First-principles data

## Al3 As2 B1 P2 [Pmm2]
GFN1-xTB (tight binding) results
mean atomic volume: 19.1 A^3/atom

## C1 Ga1 Mn2 [C2/m]
PET-OMat-S (machine-learned potential) results
mean atomic volume: 11.3 A^3/atom

## Al2 N4 Sn1 Zn1 [I-4]
AM05 results
mean atomic volume: 11.8 A^3/atom

## In4HgSeTe2 [P2/m], at 1 GPa
DFT-HSE06 results
mean atomic volume: 27.7 A^3/atom

## Ag1 Ge2 Ta1 [P4/nmm]
TM results
mean atomic volume: 16.3 A^3/atom

## K1 Li2 P1 [R3m]
PET-OMat-S+D3(BJ) (machine-learned potential) results
mean atomic volume: 22.3 A^3/atom

## SnPbSeTe [Pmn21]
rVV10 results
mean atomic volume: 32.5 A^3/atom

## Al1 In3 Mg2 Y6 [I4mm]
r2SCAN+SOC results
mean atomic volume: 26.2 A^3/atom